First-principles data

[HSE06] near-interface V_O in a SiO2/Si3N4 stack, 5.2 Å from interface 2 in a-SiO2, coordinated by 2 Si (remark: one site in one model; not converged with the cell's size; this method missed its lab check): (+2/0) charge transition level above the VBM of amorphous Si3N4 = 0.46 eV, depth of the (+2/0) defect level below the conduction band edge of amorphous Si3N4 = 3.99 eV, (+2/0) charge transition level above the VBM of amorphous SiO2 = 2.82 eV, depth of the (+2/0) defect level below the conduction band edge of amorphous SiO2 = 4.65 eV